First-principles data

monoclinic double perovskite La2MgHfO6 was studied in r²SCAN, of the electrons alone, at long wavelengths, where its refractive index equals 2.081 and its birefringence equals 0.042. Within r²SCAN+rVV10, monoclinic indium(II) selenide is found to have a hole mass in the heaviest direction of 1.14 mₑ, a holes' distance to the next band at their edge of 1.24 eV, an electrons' least distance to the next band, among the states near their edge of 1.17 eV, a holes' least distance to the next band, among the states near their edge of 0.88 eV, a distance from the electrons' edge to the other spin's of 0.00 eV and a distance from the holes' edge to the other spin's of 0.00 eV. When InSe (hexagonal) is measured, the hole mass is 0.5 m_e (in the basal plane). Within r2SCAN, CaZr2Se4 (No. 10) is found to have a net moment of 0.00 μB per atom. Within Boltzmann equation in PET-MAD, on a structure that the potential relaxed and DFT didn't, InSbO3 (No. 62) (temperature: 300) is found to have a share of the lattice thermal conductivity that is tunnelling between modes at 300 K by the Boltzmann equation in a learned potential of 6 %, a share of the heat-carrying phonons' scattering that is by four-phonon collisions at 300 K by the Boltzmann equation in a learned potential of 4 % and a free path beyond which half of the heat is carried at 300 K by the Boltzmann equation in a learned potential of 28.9 nm.